Computed values

- Si: silicon with 2 Cu and 1 H added, and 1 Si removed, in charge state +1, structure f951ed: PBEsol net change in energy since the start -1.44 eV